Within PBE+D3(BJ), InAl5N3As3 [P3m1] (at 6 GPa) is found to have a volumetric strain of -6.777 %. Within r²SCAN, ZnIn2SnO6 [#187] (at a pressure of 10 GPa) is found to have a volumetric strain of -5.312 %. Within GGA-PBE, tetragonal cesium superoxide (at a pressure of 1.5 GPa) is found to have a volumetric strain of -6.797 %. La2RuAlO6 [P4/mmm] (at 2.5 GPa) was studied in GGA-PBEsol, where its volumetric strain equals -1.149 %. LiNbNCl [P-6m2] (at 9 GPa) was studied in GGA-PBEsol, where its volumetric strain equals -9.754 %. Within GGA-PBE, AlTaO4 (aluminium tantalate) [#115] (at a pressure of 16 GPa) is found to have a volumetric strain of -7.153 %. Sr3CrN3 [#176] (at a pressure of 10 GPa) was studied in GGA-PBE, where its volumetric strain equals -12.56 %. ordered GaTe0.5Se0.5 [#187] (at a pressure of 2 GPa) was studied in PBE+D3(BJ), where its volumetric strain equals -5.641 %. Bi2ScAlO6 [#123] (at a pressure of 1.5 GPa) was studied in GGA-PBEsol, where its volumetric strain equals -0.814 %. Within PBE+D3(BJ), ordered WS1.75Se0.25 [#156] (at a pressure of 1 GPa) is found to have a volumetric strain of -1.748 %. SnTiTe4 [#164] (at a pressure of 4.5 GPa) was studied in rev-vdW-DF2, where its volumetric strain equals -9.748 %. Within GGA-PBEsol, MgSnN2 (magnesium tin nitride) [#156] (at a pressure of 4 GPa) is found to have a volumetric strain of -3.007 %.